crystal & symmetry & case & method & remark & result \\
\hline
wurtzite GaN co-doped with Be (8.33% of cation sites) and Sn (8.33% of cation sites) & - & zero stress, one Ga$_{40}$Be$_{4}$Sn$_{4}$N$_{48}$ special quasirandom structure (SQS) & GGA-PBEsol & not checked against measurements & static dielectric constant perpendicular to c at fixed strain 10.76; low-frequency dielectric constant for E ∥ c, clamped cell 12.11 \\
diamond cubic silicon & No. 227 & Ga$_{\mathrm{Si}}$-Al$_{\mathrm{Si}}$ complex, charge -1, spin 1/2, about C3v symmetry, nucleus: Si with 3 Si at 2.34 to 2.36 Å and 1 Ga at 2.37 Å, 2.37 Å from the atom with the most spin, mean of 3 alike & r2SCAN on HSE06 geometries & - & Voronoi atomic spin population ρ 0.027 electrons \\
H-terminated Si(001)-(2×1) & - & reaction SnH4(g) + H* → SnH3* + H2(g) (exchange with a surface group; the two bonds swap partners) at a surface Ge atom next to Ge, periodic surface cell, 2.36 nm² & r2SCAN+rVV10 & not checked against measurements & ΔE$_{ads}$ before reaction (negative if bound) -0.22 eV; net reaction energy including product desorption, from separated reactants to separated products -0.65 eV; pre-desorption reaction energy, from separated reactants to adsorbed products -0.69 eV; energy needed to release the adsorbed product into the gas phase 0.04 eV \\
underdense amorphous InGaZnO$_{4}$ of density 4.75 g/cm³ & - & H atom (neighbours Ga at 1.64 Å (which has 3 O), Zn at 1.75 Å (3 O); nearest O at 2.87 and 2.92 Å) at an O vacancy holding one H (charge 0; as H on metal; the missing O was bonded to 1 In, 1 Ga and 1 Zn; nearest metals Zn at 1.7 Å, Ga at 1.9 Å, In at 2.8 Å, Ga at 3.2 Å and Zn at 3.7 Å) & HSE06 on r2SCAN geometries & not checked against measurements; a learned potential made the glass; it may ionize in a larger cell; this form is never the stable one in HSE06 & ¹H Fermi contact hyperfine coupling 18.3 MHz; weakest principal hyperfine coupling to the hydrogen-1 nucleus 13.8 MHz; principal hyperfine parameter A$_{ii}$ of ¹H (second largest in magnitude) 15.3 MHz; ¹H hyperfine interaction along the principal axis of strongest coupling 25.9 MHz \\